First-principles data

Q: What does DFT-r2SCAN give for Y4PdAg2Ga (R-3m)?
A: The density of states within about 0.2 eV of the Fermi energy is 0.642 states/eV per atom.